First-principles data

crystal & functional & remark & energy of the substitutional Mg above the most stable state of Mg there [eV] & energy of the pair of substitutional Mg and a vacancy on Rh sites above the most stable state of Mg there [eV] & energy of the Mg interstitial or interstitialcy above the most stable state of Mg there [eV] \\
\hline
Mg migration along the Σ5 (310)[001] symmetric tilt grain boundary in fcc Rh & r2SCAN & this method missed its lab check & 0.00 & 1.23 & 0.96 \\